Computed values

Task: estimate the SevenNet-l3i5 (machine-learned potential) result for monoclinic Cs2Ga2SeTe3 [C2].
Answer: energy of formation -0.77 eV per atom